First-principles data

With LC-ωPBE-D3(BJ)/SMD//B3LYP-D4, we obtain for the aqueous-phase reaction of F⁻ with SiH2(SiH3)-SiH3 (Si cluster model) that breaks the Si-Si bond (3 extra explicit H2O, [etchant] = 1 M, associative pathway) (remark: this method missed its lab check) a G_rel of the reactant complex (RC) at 25 °C, with the infinitely separated reactants set to zero of 35.9 kJ/mol, an activation free energy from the separated reactants to the first transition state (Si–F bond formation) at 25 °C of 75.4 kJ/mol, a ΔG for forming the first intermediate, an adduct, from the separate reactants at 25 °C of 70.2 kJ/mol, a free energy of intermediate 2, with the bond cleaved and a new group on the centre, relative to the isolated reactants at 25 °C of 118.5 kJ/mol, a Gibbs free energy of TS3 (Si–O bond formation with H transfer) relative to the separated reactants at 25 °C of 118.2 kJ/mol and a G(product complex) − G(separated reactants) at 25 °C of -15.9 kJ/mol.

Calculations on the Si-O bond-breaking reaction between the SiON model cluster Si(NHSiH3)(OSiH3)(OH)-OSiH3 and water in aqueous solution (model with 3 extra explicit waters, reacting associatively in pure water) with ωB97M-V/SMD//B3LYP-D4 (remark: this method missed its lab check) yield a G_rel of the reactant complex (RC) at 25 °C, with the infinitely separated reactants set to zero of 13.1 kJ/mol, a ΔG for forming the first intermediate, an adduct, from the separate reactants at 25 °C of 45.9 kJ/mol, a second-intermediate free energy referenced to the free reactants (adduct, 25 °C) of 82.7 kJ/mol, a Gibbs free energy of the third intermediate (adduct) relative to the separated reactants at 25 °C of 73.0 kJ/mol and a G(product complex) − G(separated reactants) at 25 °C of 28.6 kJ/mol.

Calculations on the cleavage of the Ga–As bond by aqueous HF2⁻ in the Ga(OH)2(H2O)-AsH2 cluster model of GaAs (3 additional explicit water molecules, 1 M etchant, pathway in which the metal first binds the incoming group) with r2SCAN-D4/SMD//B3LYP-D4 (remark: this method missed its lab check; includes the metal's uptake of water; the metal may hold too few waters) yield a G_rel of the reactant complex (RC) at 25 °C, with the infinitely separated reactants set to zero of -17.1 kJ/mol, an activation free energy from the separated reactants to the first transition state (Ga–F bond formation) at 25 °C of 16.8 kJ/mol, a Gibbs free energy at 25 °C of intermediate Int1 (after the metal binds a new ligand other than water, before bond cleavage) referenced to the infinitely separated reactants of -27.7 kJ/mol, a ΔG‡(TS2, H transfer) measured from the separated reactants at 25 °C of 31.3 kJ/mol, a G(INT2) − G(separated reactants) at 25 °C (bond intact, new non-aqua ligand on the metal) of 23.3 kJ/mol and a G(product complex) − G(separated reactants) at 25 °C of -31.4 kJ/mol.

With ωB97M-V/SMD//B3LYP-D4, we obtain for the wet-etch step in which aqueous F⁻ breaks the Si-C bond of the SiC or SiCO model cluster Si(OH)3-CH2SiH3 (4 extra explicit H2O, [etchant] = 1 M, associative pathway) (remark: this method missed its lab check) a G_rel of the reactant complex (RC) at 25 °C, with the infinitely separated reactants set to zero of 14.0 kJ/mol, an activation free energy from the separated reactants to the first transition state (Si–F bond formation) at 25 °C of 49.0 kJ/mol, a relative Gibbs energy of the intermediate adduct (25 °C, separated reactants taken as zero) of 35.8 kJ/mol, a Gibbs energy of the Si–C cleavage/H-transfer transition state (TS2) at 25 °C measured from the reactants at infinite separation of 136.5 kJ/mol and a G(product complex) − G(separated reactants) at 25 °C of -62.8 kJ/mol.

With PBE0-D3(BJ)/SMD//B3LYP-D4, we obtain for NH3-mediated Hf–O bond scission in the HfO2 model cluster Hf(OH)3-OHf(OH)3 in water (3 additional explicit water molecules, 1 M etchant, pathway in which the metal first binds the incoming group) (remark: this method missed its lab check; includes the metal's uptake of water; the metal may hold too few waters; forms with a further bridge, which can be much lower, were left out) a G_rel of the reactant complex (RC) at 25 °C, with the infinitely separated reactants set to zero of -56.5 kJ/mol, an activation free energy from the separated reactants to the first transition state (Hf–N bond formation) at 25 °C of -35.5 kJ/mol, a G_rel of the intermediate after coordination of a new non-water ligand to the metal and before bond cleavage (25 °C, reference: separated reactants) of -86.5 kJ/mol, a ΔG of TS2 vs. separated reactants (Hf–O cleavage, 25 °C) of -26.4 kJ/mol and a G(product complex) − G(separated reactants) at 25 °C of -39.4 kJ/mol.

Calculations on the oxidation of the Ge–H bond in the Ge cluster model Ge(GeH3)2F-H by H2O2 in aqueous solution (3 more waters included explicitly, 1 mol dm⁻³ etchant, oxidation proceeds stepwise) with ωB97M-V/C-PCM//B3LYP-D4 (remark: this method missed its lab check) yield a G_rel of the reactant complex (RC) at 25 °C, with the infinitely separated reactants set to zero of 39.5 kJ/mol, a relative Gibbs energy of the intermediate adduct (25 °C, separated reactants taken as zero) of 77.2 kJ/mol and a G(product complex) − G(separated reactants) at 25 °C of -352.1 kJ/mol.

Calculations on aqueous-phase Si–O bond scission in the SiO2 cluster model Si(OSiH3)3-OH by CH3COOH (3 extra explicit H2O, [etchant] = 1 M, associative pathway) with ωB97M-V/SMD//B3LYP-D4 (remark: this method missed its lab check) yield a G_rel of the reactant complex (RC) at 25 °C, with the infinitely separated reactants set to zero of 14.9 kJ/mol, a Gibbs free energy of the first transition state (Si-O bond formation and H transfer) relative to the separated reactants at 25 °C of 64.5 kJ/mol, a relative Gibbs energy of the intermediate adduct (25 °C, separated reactants taken as zero) of 53.6 kJ/mol, a ΔG of TS2 vs. separated reactants (Si–O cleavage, 25 °C) of 62.8 kJ/mol and a G(product complex) − G(separated reactants) at 25 °C of 42.6 kJ/mol.

Calculations on the bond-cleaving attack of F⁻ in water on the Hf–N bond of Hf(OH)3-NH2 (a model cluster for an oxidized Hf nitride surface) (3 additional explicit water molecules, 1 M etchant, pathway in which the metal first binds the incoming group) with ωB97M-V/SMD//B3LYP-D4 (remark: this method missed its lab check; includes the metal's uptake of water; the metal may hold too few waters) yield a G_rel of the reactant complex (RC) at 25 °C, with the infinitely separated reactants set to zero of -109.4 kJ/mol, an activation free energy from the separated reactants to the first transition state (Hf–F bond formation) at 25 °C of -80.7 kJ/mol, a G_rel of the intermediate after coordination of a new non-water ligand to the metal and before bond cleavage (25 °C, reference: separated reactants) of -146.5 kJ/mol, a ΔG of TS2 vs. separated reactants (Hf–N cleavage, 25 °C) of -100.6 kJ/mol and a G(product complex) − G(separated reactants) at 25 °C of -129.6 kJ/mol.

Calculations on Si-N bond scission by aqueous H3PO4 in Si(NH2)(OH)2-NHSiH3 (a model cluster for Si3N4) (3 extra explicit H2O, [etchant] = 1 M, associative pathway) with PBE0-D3(BJ)/SMD//B3LYP-D4 (remark: this method missed its lab check) yield a G_rel of the reactant complex (RC) at 25 °C, with the infinitely separated reactants set to zero of -21.3 kJ/mol, an activation free energy from the separated reactants to the first transition state (Si–O bond formation) at 25 °C of 8.3 kJ/mol, a ΔG for forming the first intermediate, an adduct, from the separate reactants at 25 °C of -36.9 kJ/mol, a ΔG‡(TS2, H transfer) measured from the separated reactants at 25 °C of -15.8 kJ/mol, a second-intermediate free energy referenced to the free reactants (adduct, 25 °C) of -38.2 kJ/mol and a Gibbs free energy of TS3 (Si-N bond cleavage) relative to the separated reactants at 25 °C of -15.1 kJ/mol.

Calculations on the aqueous cleavage of the Ga-N bond of GaCl2(H2O)-NH2 (a cluster model of GaN) by HBr (3 further explicit waters, etchant at 1 mol/L, its parts already together, a path on which the metal first binds the new group) with PBE0-D3(BJ)/SMD//B3LYP-D4 (remark: this method missed its lab check; includes the metal's uptake of water; the metal may hold too few waters) yield a G_rel of the reactant complex (RC) at 25 °C, with the infinitely separated reactants set to zero of -9.9 kJ/mol, an activation free energy from the separated reactants to the first transition state (Ga–Br bond formation) at 25 °C of 21.3 kJ/mol, a G_rel of the intermediate after coordination of a new non-water ligand to the metal and before bond cleavage (25 °C, reference: separated reactants) of -9.7 kJ/mol, a G(TS2) − G(separated reactants) for Ga–N bond breaking with H transfer at 25 °C of 42.8 kJ/mol and a G(product complex) − G(separated reactants) at 25 °C of -25.3 kJ/mol.

With ωB97M-V/SMD//B3LYP-D4, we obtain for the aqueous wet-etch step in which two HF together break the Zr-O bond of the ZrO2 model Zr(OH)3-OZr(OH)3 (explicit solvation by 3 extra waters, 1 molar etchant in preassociated form, bond from metal to entering group formed first) (remark: this method missed its lab check; includes the metal's uptake of water; the metal may hold too few waters; forms with a further bridge, which can be much lower, were left out) a G_rel of the reactant complex (RC) at 25 °C, with the infinitely separated reactants set to zero of -74.5 kJ/mol, a Gibbs free energy of the first transition state (Zr-F bond formation and H transfer) relative to the separated reactants at 25 °C of -60.5 kJ/mol, a Gibbs free energy at 25 °C of intermediate Int1 (after the metal binds a new ligand other than water, before bond cleavage) referenced to the infinitely separated reactants of -139.4 kJ/mol, a TS2 free energy at 25 °C referenced to infinitely separated reactants (Zr-F bond forming, 2 H transfers) of -101.8 kJ/mol, a G(INT2) − G(separated reactants) at 25 °C (bond intact, new non-aqua ligand on the metal) of -184.7 kJ/mol and a Gibbs energy ΔG of transition state 3 (involving 2 hydrogen transfers) at 25 °C referenced to the reactants at infinite separation of -128.3 kJ/mol.

With r2SCAN-D4/SMD//B3LYP-D4, we obtain for the aqueous cleavage of the Si-Cl bond of Si(SiH3)3-Cl (a cluster model of silicon after a halogen's etch) by H3PO4 (3 further explicit waters, etchant at 1 mol/L, associative path) (remark: this method missed its lab check) a G_rel of the reactant complex (RC) at 25 °C, with the infinitely separated reactants set to zero of 30.0 kJ/mol, an activation free energy from the separated reactants to the first transition state (Si–O bond formation) at 25 °C of 32.2 kJ/mol, a relative Gibbs energy of the intermediate adduct (25 °C, separated reactants taken as zero) of 21.0 kJ/mol and a G(product complex) − G(separated reactants) at 25 °C of 10.7 kJ/mol.

With DLPNO-CCSD(T)/CBS//B3LYP-D4 plus ωB97M-V/SMD solvation, we obtain for Si–H bond cleavage in SiH(SiH3)2-H (Si cluster model) by H2O in aqueous solution (model with 4 extra explicit waters, reacting associatively in pure water) (remark: this method missed its lab check) a G_rel of the reactant complex (RC) at 25 °C, with the infinitely separated reactants set to zero of 27.8 kJ/mol, a relative Gibbs energy of the intermediate adduct (25 °C, separated reactants taken as zero) of 132.5 kJ/mol, a Gibbs free energy of TS2 (Si–H cleavage and 2 H transfers) relative to the separated reactants at 25 °C of 141.4 kJ/mol and a G(product complex) − G(separated reactants) at 25 °C of -21.9 kJ/mol.

With ωB97M-V/C-PCM//B3LYP-D4, we obtain for the aqueous cleavage of the Sc-O bond of Sc(OH)F(H2O)-OSc(OH)2(H2O) (a cluster model of Sc2O3) by HF2⁻ (3 further explicit waters, etchant at 1 mol/L, a path on which the metal first binds the new group) (remark: this method missed its lab check; includes the metal's uptake of water; the metal may hold too few waters; forms with a further bridge, which can be much lower, were left out) a G_rel of the reactant complex (RC) at 25 °C, with the infinitely separated reactants set to zero of -66.7 kJ/mol, an activation free energy from the separated reactants to the first transition state (Sc–F bond formation) at 25 °C of -66.8 kJ/mol, a Gibbs free energy at 25 °C of intermediate Int1 (after the metal binds a new ligand other than water, before bond cleavage) referenced to the infinitely separated reactants of -147.6 kJ/mol, a ΔG(separated reactants → transition state 2) for forming the Sc–F bond at 25 °C of -106.4 kJ/mol, a G(INT2) − G(separated reactants) at 25 °C (bond intact, new non-aqua ligand on the metal) of -175.4 kJ/mol and a Gibbs free energy of TS3 (Sc-O bond cleavage) relative to the separated reactants at 25 °C of -112.4 kJ/mol.

With LC-ωPBE-D3(BJ)/SMD//B3LYP-D4, we obtain for Si–O bond cleavage in Si(OH)2F-OSi(OH)3 (a cluster model of SiO2) by H2O2 in aqueous solution with the reagent's O–O bond left intact (3 extra explicit H2O, [etchant] = 1 M, associative pathway) (remark: this method missed its lab check) a G_rel of the reactant complex (RC) at 25 °C, with the infinitely separated reactants set to zero of 16.2 kJ/mol, a Gibbs free energy of the first transition state (Si-O bond formation and H transfer) relative to the separated reactants at 25 °C of 48.7 kJ/mol, a ΔG for forming the first intermediate, an adduct, from the separate reactants at 25 °C of 48.7 kJ/mol, a ΔG‡(TS2, H transfer) measured from the separated reactants at 25 °C of 73.9 kJ/mol, a second-intermediate free energy referenced to the free reactants (adduct, 25 °C) of 75.7 kJ/mol and a Gibbs free energy of TS3 (Si-O bond cleavage) relative to the separated reactants at 25 °C of 82.4 kJ/mol.

With PBE0-D3(BJ)/SMD//B3LYP-D4, we obtain for the aqueous cleavage of the Si-O bond of Si(OPO(OH)2)(OSiH3)2-OSiH3 (a cluster model of SiO2) by water (model with 3 extra explicit waters, reacting associatively in pure water) (remark: this method missed its lab check) a G_rel of the reactant complex (RC) at 25 °C, with the infinitely separated reactants set to zero of -27.8 kJ/mol, an activation free energy from the separated reactants to the first transition state (Si–O bond formation) at 25 °C of 22.6 kJ/mol, a ΔG for forming the first intermediate, an adduct, from the separate reactants at 25 °C of 20.3 kJ/mol, a ΔG‡(TS2, H transfer) measured from the separated reactants at 25 °C of 21.6 kJ/mol, a second-intermediate free energy referenced to the free reactants (adduct, 25 °C) of 18.5 kJ/mol and a Gibbs free energy of the third intermediate (adduct) relative to the separated reactants at 25 °C of 34.7 kJ/mol.

With LC-ωPBE-D3(BJ)/SMD//B3LYP-D4, we obtain for HCl-mediated Al–O bond scission in the Al2O3 model cluster Al(OH)F(H2O)-OAl(OH)2(H2O) in water (explicit solvation by 3 extra waters, 1 molar etchant in preassociated form, bond from metal to entering group formed first) (remark: this method missed its lab check; includes the metal's uptake of water; the metal may hold too few waters; forms with a further bridge, which can be much lower, were left out) a G_rel of the reactant complex (RC) at 25 °C, with the infinitely separated reactants set to zero of -65.1 kJ/mol, an activation free energy from the separated reactants to the first transition state (Al–Cl bond formation) at 25 °C of -20.4 kJ/mol, a G_rel of the intermediate after coordination of a new non-water ligand to the metal and before bond cleavage (25 °C, reference: separated reactants) of -55.7 kJ/mol, a ΔG of TS2 vs. separated reactants (Al–O cleavage, 25 °C) of 5.4 kJ/mol and a G(product complex) − G(separated reactants) at 25 °C of -37.1 kJ/mol.

Calculations on the aqueous-phase reaction of F⁻ with SiH(SiH3)(OH)-SiH3 (Si cluster model) that breaks the Si-Si bond (3 extra explicit H2O, [etchant] = 1 M, associative pathway) with ωB97M-V/C-PCM//B3LYP-D4 (remark: this method missed its lab check) yield a G_rel of the reactant complex (RC) at 25 °C, with the infinitely separated reactants set to zero of 21.7 kJ/mol, an activation free energy from the separated reactants to the first transition state (Si–F bond formation) at 25 °C of 36.9 kJ/mol, a ΔG for forming the first intermediate, an adduct, from the separate reactants at 25 °C of 26.0 kJ/mol, a free energy of intermediate 2, with the bond cleaved and a new group on the centre, relative to the isolated reactants at 25 °C of 40.1 kJ/mol and a G(product complex) − G(separated reactants) at 25 °C of -66.5 kJ/mol.

Calculations on hydrolysis of the Si–N bond in the silicon nitride cluster model SiF3-N(SiH3)2 by water in aqueous solution (model with 3 extra explicit waters, reacting associatively in pure water) with PBE0-D3(BJ)/SMD//B3LYP-D4 (remark: this method missed its lab check) yield a G_rel of the reactant complex (RC) at 25 °C, with the infinitely separated reactants set to zero of 29.7 kJ/mol, a ΔG for forming the first intermediate, an adduct, from the separate reactants at 25 °C of 4.7 kJ/mol, a ΔG‡(TS2, H transfer) measured from the separated reactants at 25 °C of 27.9 kJ/mol, a second-intermediate free energy referenced to the free reactants (adduct, 25 °C) of 3.6 kJ/mol, a Gibbs free energy of TS3 (Si-N bond cleavage) relative to the separated reactants at 25 °C of 14.4 kJ/mol and a G(product complex) − G(separated reactants) at 25 °C of -20.1 kJ/mol.

Calculations on the aqueous cleavage of the Si-O bond of Si(OH)2(O⁻)-OSiH3 (a cluster model of SiO2 in an alkali) by F⁻ (3 extra explicit H2O, [etchant] = 1 M, associative pathway) with r2SCAN-D4/SMD//B3LYP-D4 (remark: this method missed its lab check; continuum solvation is poor at so high a charge) yield a G_rel of the reactant complex (RC) at 25 °C, with the infinitely separated reactants set to zero of 1.2 kJ/mol, an activation free energy from the separated reactants to the first transition state (Si–F bond formation) at 25 °C of 50.2 kJ/mol, a relative Gibbs energy of the intermediate adduct (25 °C, separated reactants taken as zero) of 39.9 kJ/mol, a ΔG of TS2 vs. separated reactants (Si–O cleavage, 25 °C) of 49.7 kJ/mol and a G(product complex) − G(separated reactants) at 25 °C of 7.9 kJ/mol.

With PBE0-D3(BJ)/SMD//B3LYP-D4, we obtain for HCl-mediated Sc–N bond scission in the ScN model cluster Sc(OH)2(H2O)-NHSc(OH)2(H2O) in water (explicit solvation by 3 extra waters, 1 molar etchant in preassociated form, bond from metal to entering group formed first) (remark: this method missed its lab check; includes the metal's uptake of water; the metal may hold too few waters; forms with a further bridge, which can be much lower, were left out) a G_rel of the reactant complex (RC) at 25 °C, with the infinitely separated reactants set to zero of -105.4 kJ/mol, an activation free energy from the separated reactants to the first transition state (Sc–Cl bond formation) at 25 °C of -64.7 kJ/mol, a G_rel of the intermediate after coordination of a new non-water ligand to the metal and before bond cleavage (25 °C, reference: separated reactants) of -104.2 kJ/mol, a G(TS2) − G(separated reactants) for Sc–N bond breaking with H transfer at 25 °C of -51.1 kJ/mol and a G(product complex) − G(separated reactants) at 25 °C of -140.6 kJ/mol.

With LC-ωPBE-D3(BJ)/SMD//B3LYP-D4, we obtain for the aqueous cleavage of the Si-O bond of Si(CH3)3-OSiH3 (a cluster model of a low-k organosilicate) by acetic acid (3 extra explicit H2O, [etchant] = 1 M, associative pathway) (remark: this method missed its lab check) a G_rel of the reactant complex (RC) at 25 °C, with the infinitely separated reactants set to zero of 25.2 kJ/mol, an activation free energy from the separated reactants to the first transition state (Si–O bond formation) at 25 °C of 118.6 kJ/mol, a relative Gibbs energy of the intermediate adduct (25 °C, separated reactants taken as zero) of 114.2 kJ/mol and a G(product complex) − G(separated reactants) at 25 °C of 48.3 kJ/mol.

Calculations on the aqueous cleavage of the Si-H bond of Si(OSiH3)(SiH3)(OH)-H (a cluster model of silicon with oxygen) by HF2⁻ (3 further explicit waters, etchant at 1 mol/L, associative path) with PBE0-D3(BJ)/SMD//B3LYP-D4 (remark: this method missed its lab check) yield a G_rel of the reactant complex (RC) at 25 °C, with the infinitely separated reactants set to zero of 17.3 kJ/mol, an activation free energy from the separated reactants to the first transition state (Si–F bond formation) at 25 °C of 48.7 kJ/mol, a relative Gibbs energy of the intermediate adduct (25 °C, separated reactants taken as zero) of 30.2 kJ/mol, a ΔG‡ of TS2 (Si–H scission with H transfer, 25 °C) measured from the separated reactants of 41.6 kJ/mol and a G(product complex) − G(separated reactants) at 25 °C of -72.9 kJ/mol.

With ωB97M-V/C-PCM//B3LYP-D4, we obtain for the aqueous cleavage of the Si-Cl bond of Si(OSiH3)(OH)2-Cl (a cluster model of SiO2 with leftover Cl) by acid hydrolysis with H3O⁺ (3 extra explicit H2O, [etchant] = 1 M, associative pathway) (remark: this method missed its lab check; probably too high, as the hydronium must stay beside the bond) a G_rel of the reactant complex (RC) at 25 °C, with the infinitely separated reactants set to zero of 34.3 kJ/mol, an activation free energy from the separated reactants to the first transition state (Si–O bond formation) at 25 °C of 67.9 kJ/mol, a relative Gibbs energy of the intermediate adduct (25 °C, separated reactants taken as zero) of 71.3 kJ/mol, a G(TS2) − G(separated reactants) for Si–Cl bond breaking with H transfer at 25 °C of 69.8 kJ/mol and a G(product complex) − G(separated reactants) at 25 °C of 44.5 kJ/mol.